First-principles data

compound	case	functional	remark	oxygen K-edge XAS onset (0.25 Mb cross-section threshold) [eV]	O K-edge XAS centroid (528–548 eV) [eV]	O K-edge absorption peak energy (single peak) [eV]
amorphous InGaZnO4 of low density (4.75 g/cm³)	mean spectrum of 8 random O atoms, defect-free, quenched sample 1, 1 eV broadening, energy scale calibrated to ZnO's measured peak	LAK with a full core hole on r2SCAN geometries	such values missed their lab check; a learned potential made the glass	531.54	538.45	534.3